DFT results

When Cs2Hg2GeBr4 (I4/mmm) is calculated with r2SCAN+rVV10, the main component Vzz of the EFG tensor at Hg is -22.4 ×10²¹ V/m² and the Hg quadrupolar asymmetry parameter ηQ is 0.00.